Simulation summary

Q: What does r2SCAN+SOC give for Pt$_2$Ni$_3$Al$_5$ (No. 12) (+3% biaxial strain in the (001) plane)?
A: The average DOS within approximately ±0.2 eV of the Fermi level is 0.386 states/eV per atom.

Task: estimate the HSE06 result for Pd2PtAl2 (C2).
Answer: average DOS within approximately ±0.2 eV of the Fermi level 0.164 states/eV per atom

Task: estimate the r2SCAN result for AuIn$_2$ (No. 225) (+1.5% uniaxial strain along [111]).
Answer: average DOS within approximately ±0.2 eV of the Fermi level 0.333 states/eV per atom, average band velocity magnitude at E$_F$ 12.06 10⁵ m/s, E(ε) − E(0) 0.275 meV atom⁻¹ and longitudinal stress in uniaxial tension (+) or compression (−) 0.586 GPa

Q: What does TM give for BaZnSb$_2$ (No. 129)?
A: The average DOS within approximately ±0.2 eV of the Fermi level is 0.162 states/eV per atom.

Q: What does HSE06 give for Y$_2$O (No. 164) (on the lattice of Sc2O)?
A: The average DOS within approximately ±0.2 eV of the Fermi level is 0.452 states/eV per atom and the average band velocity magnitude at E$_F$ is 3.337 10⁵ m/s.

Task: estimate the r2SCAN result for Sc$_2$Pd$_3$ZnSi$_4$ (No. 115) (on the lattice of Y2Pd3ZnSi4).
Answer: average DOS within approximately ±0.2 eV of the Fermi level 0.328 states/eV per atom

Task: estimate the PBEsol result for rutile VO2 (P42/mnm).
Answer: average DOS within approximately ±0.2 eV of the Fermi level 0.503 states/eV per atom, spin polarization near the Fermi level 82.94 % and maximum local spin moment 1.015 Bohr magnetons

Task: estimate the mBEEF result for Sc4As2SbSe (P2/m) (+3.6% biaxial strain in the (001) plane).
Answer: average DOS within approximately ±0.2 eV of the Fermi level 0.310 states/eV per atom

Q: What does HSE06 give for Zr$_3$O (No. 182) (at 20 GPa)?
A: The average DOS within approximately ±0.2 eV of the Fermi level is 0.351 states/eV per atom.

Task: estimate the r2SCAN result for Sc$_2$Ni$_2$Zn (No. 71) (-0.75% biaxial strain in the (010) plane).
Answer: average DOS within approximately ±0.2 eV of the Fermi level 0.601 states/eV per atom, E(ε) − E(0) 1.281 meV atom⁻¹ and ⟨σ$_∥$⟩ (tension positive) -1.494 GPa

Task: estimate the rSCAN result for Mg4Ni3In (P4/mmm) (on the lattice of Mg4Pd3In).
Answer: average DOS within approximately ±0.2 eV of the Fermi level 0.529 states/eV per atom

Q: What does PBEsol give for Ti3TaCN (Amm2)?
A: The average DOS within approximately ±0.2 eV of the Fermi level is 0.441 states/eV per atom.

Q: What does r2SCAN give for Ni$_2$GeSi (No. 26) (remark: doubtful)?
A: The average DOS within approximately ±0.2 eV of the Fermi level is 0.250 states/eV per atom.

Q: What does PBEsol give for La2PdAs2 (P63/mmc) (+3% biaxial strain in the (0001) plane, other dimensions held)?
A: The average DOS within approximately ±0.2 eV of the Fermi level is 0.170 states/eV per atom, the E(ε) − E(0) is 29.38 meV atom⁻¹ and the ⟨σ$_∥$⟩ (tension positive) is 6.041 GPa.

Task: estimate the HSE03 result for WRu$_2$Pt (No. 38).
Answer: average DOS within approximately ±0.2 eV of the Fermi level 0.524 states/eV per atom

Q: What does r2SCAN give for TiVGe$_2$ (No. 25) (-3% biaxial strain in the (100) plane)?
A: The average DOS within approximately ±0.2 eV of the Fermi level is 0.723 states/eV per atom, the average band velocity magnitude at E$_F$ is 3.393 10⁵ m/s, the E(ε) − E(0) is 11.37 meV atom⁻¹ and the ⟨σ$_∥$⟩ (tension positive) is -2.387 GPa.

Task: estimate the HSE06 result for Ti$_5$Ru$_3$ (No. 229).
Answer: average DOS within approximately ±0.2 eV of the Fermi level 0.378 states/eV per atom, spin polarization near the Fermi level 35.26 %, G$_{VRH}$ 102.4 GPa, Young's modulus E in the Hill approximation 263.1 GPa, C$_{11}$ 380.7 GPa and C$_{12}$ 114.7 GPa

Task: estimate the TASK result for VSe (P63/mmc) (+2% biaxial strain in the (0001) plane, other dimensions held) (remark: not the ground state).
Answer: average DOS within approximately ±0.2 eV of the Fermi level 0.201 states/eV per atom, average band velocity magnitude at E$_F$ 1.657 10⁵ m/s, spin polarization near the Fermi level 100 % and maximum local spin moment 2.798 Bohr magnetons

Q: What does HSE06+D3(BJ) give for Bi2Te3-type In$_2$Te$_3$ (No. 166)?
A: The average DOS within approximately ±0.2 eV of the Fermi level is 0.168 states/eV per atom.

Q: What does PBEsol give for Y3Ru2Zn4 (C2/m) (+1% biaxial strain in the (001) plane)?
A: The average DOS within approximately ±0.2 eV of the Fermi level is 0.558 states/eV per atom, the E(ε) − E(0) is 1.423 meV atom⁻¹ and the ⟨σ$_∥$⟩ (tension positive) is 1.221 GPa.

Task: estimate the HSE06 result for Fe$_5$Co$_2$Ni (No. 160) (+3.6% biaxial strain in the (0001) plane, other dimensions held).
Answer: average DOS within approximately ±0.2 eV of the Fermi level 0.197 states/eV per atom, spin polarization near the Fermi level 19.72 % and maximum local spin moment 3.325 Bohr magnetons

Task: estimate the HISS result for Mo2WIr3AlGe2 (Pm).
Answer: average DOS within approximately ±0.2 eV of the Fermi level 0.472 states/eV per atom

Task: estimate the PBEsol result for Cu$_3$Se$_2$ (No. 155) (+3.6% biaxial strain in the (0001) plane).
Answer: average DOS within approximately ±0.2 eV of the Fermi level 0.598 states/eV per atom, E(ε) − E(0) 12.49 meV atom⁻¹ and ⟨σ$_∥$⟩ (tension positive) 3.597 GPa

Q: What does rev-vdW-DF2 give for LaZn$_2$GaAl (No. 44) (+0.5% biaxial strain in the (001) plane)?
A: The average DOS within approximately ±0.2 eV of the Fermi level is 0.304 states/eV per atom.